DFT-PBEsol gives orthorhombic AlGaPAs in Fmm2 a V/N of 21.5 A^3/atom.
PET-MAD-S 1.6 (machine-learned potential) gives monoclinic RuAs₄ in P2₁/c (+2% biaxial strain in the (100) plane) a V/N of 19.4 A^3/atom.